First-principles data

intermediate in the aqueous oxidation of the Ge-Ge bond of Ge(OH)2F-GeH3 (a cluster model of germanium) by HO2⁻, 3 further explicit waters, etchant at 1 mol/L, multistep oxidation; at this point: adduct / ωB97M-V/SMD//B3LYP-D4 / Ge-Ge Wiberg bond order (bond to the leaving group) 0.89 / intrinsic atomic orbital charge on the central Ge 1.36 e / intrinsic atomic orbital charge on the leaving Ge 0.23 e
gas-phase dissociative electron attachment e⁻ + TeCl(NHtBu) → Te(NHtBu)⁻ + Cl / B2GP-PLYP-D3(BJ)//ωB97X-D3(BJ) (remark: not checked against measurements) / thermochemical threshold energy at 0 K 1.19 eV
the reaction Rh(EtCp)(chd)* → Rh(EtCp)* + chd* on Rh(211) precovered with 7.9 NH per nm², 1.78 nm² cell, chd: 1,3-cyclohexadiene / optB88-vdW//rev-vdW-DF2 (remark: the same calculation in rev-vdW-DF2 missed its lab check on clean surfaces' barriers) / activation barrier from the adsorbed reactant 0.97 eV
RuAl (space group Pm-3m), randomly placed Ga atoms on Al sites, 25.0 per 100 lattice sites, or 50% of the Al sites, atoms at rest, averaged over directions / r²SCAN + Kubo-Greenwood on PBEsol geometries / residual resistivity 4.5 μΩ cm / residual resistivity per defect concentration 0.18 μΩ cm per % of sites
monoclinic ZrO2 (space group P21/c), Cl on O's site next to F on O's site, charge -1, spin 1/2, on the O site with 3 Zr at a mean 2.09 Å and the O site with 3 Zr at a mean 2.09 Å, about C1 symmetry, nucleus: Zr with 7 O at 2.06 to 2.29 Å, 3.26 Å from the atom with the most spin / HSE06 (remark: this charge is never the stable one) / net spin on the atom (in its Voronoi cell) 0.080 electrons / net s spin on the atom (in its PAW sphere) 0.005 electrons / net d spin on the atom (in its PAW sphere) 0.055 electrons
a-InGaO (In:Ga = 1:5), O atom (bonded to 1 In and 2 Ga; 2.45 Å from the defect) at an O vacancy (charge +2; the missing O was bonded to 1 In and 2 Ga; nearest metals Ga at 2.1 Å, Ga at 2.3 Å, In at 2.4 Å, Ga at 3.1 Å and Ga at 3.2 Å) / r2SCAN (remark: not checked against measurements; a learned potential made the glass; includes a lasting rearrangement of the glass; without the cell's charged background, about 0.2 eV higher per unit of positive charge; with the core hole its sign may differ) / initial-state O 1s binding-energy shift (relative to its element's mean in the defect-free film) 0.04 eV / initial-state O 1s binding-energy shift (relative to the same atom without the defect) 0.22 eV
the reaction AlH(Cp)* → Al(Cp)* + H* on Al-terminated Ni2Al3(10-11) / RPBE//rev-vdW-DF2 (remark: the top lies below the separated reactants or products) / activation barrier from the adsorbed reactant -0.23 eV
α-cristobalite SiO2(101) with a single-silanol density of 4.9 nm⁻², reaction O-Ta(NtBu)(NEtMe)2* + H2O → O-Ta(NtBu)(NEtMe)(OH)* + HNEtMe (co-reactant's ligand exchange; following O-H* + Ta(NtBu)(NEtMe)3 → O-Ta(NtBu)(NEtMe)2* + HNEtMe; the grafted Ta is bonded to one O of the surface), 1.63 nm² supercell / rev-vdW-DF2//r²SCAN+rVV10 (remark: r2SCAN+rVV10 missed its lab check on barriers; a higher saddle may lie on the way; a lower path may exist; the reference surface relaxed to a lower form) / activation barrier (from the adsorbed state) 0.51 eV / transition-state energy (relative to the separated reactants) -0.20 eV / reverse barrier (from the adsorbed products) 0.48 eV
isolated Co adatom on Cu(111) with 25% Sb in the top layer / PBEsol (remark: not checked against measurements; the added element's arrangement is assumed) / hopping diffusion barrier in the easiest direction 0.306 eV / barrier for exchange with a surface atom 0.648 eV
a-InGaZnO4 surface at a coverage of 6.9 OH/nm², band of the bend of OH bonded to Ga and In (one mode per cell) at the reacting site before the step O-Si(SiCl3)Cl2* + H2O → O-Si(SiCl3)Cl(OH)* + HCl (earlier: Si2Cl6 binds at O-H and loses Cl as HCl; SiCl3 = trichlorosilyl), cell area 1.2 nm² / PBEsol (remark: not checked against measurements; one small patch, and a learned potential made the glass) / infrared intensity (per cell, field normal to the surface) 0.3 km/mol
monoclinic Ga2O3, complex of a Zn atom occupying a Ga lattice site and a Ge atom occupying a Ga lattice site, charge +1, spin 1/2, on the Ga site with 4 O at a mean 1.84 Å and the Ga site with 4 O at a mean 1.84 Å, about C1 symmetry, nucleus: Ga with 6 O at 1.93 to 2.07 Å, 2.03 Å from the atom with the most spin / PBEsol on HSE06 geometries (remark: the sign means little, as η is near 1) / quadrupole coupling eQVzz/h of ⁶⁹Ga 10.5 MHz
W(110)–amorphous Al2O3–W(110) junction with O added at an areal density of 6.2 nm⁻², Al atom (bonded to 5 O at 1.81 to 1.95 Å; bonded to the added O; 3.0 Å into the amorphous Al2O3 from the electrode's outer plane) at interstitial O (1.3 Å outside the electrode's outer plane) in a stack / r2SCAN (remark: one small model of the interface; the stack has a lower, rebuilt form) / Bader charge of Al (ground state) 2.60 e / gain of electrons on the atom with a core hole (in the bands within about 1 eV of the Fermi level) 0.00